Simulation summary

HSE06 (partly with r²SCAN force constants) + T-matrix and Boltzmann transport run on zinc-blende SiC, O incorporated on the C sublattice (O(C)), charge +2, no free-carrier scattering, 1e20 defects/cm³ (remark: the same calculation in r2SCAN missed its lab check on dopants that give free carriers; may not be converged in the phonon mesh) finished: lattice thermal conductivity at 300 K (with only the defect's mass change) = 534 W/(m K)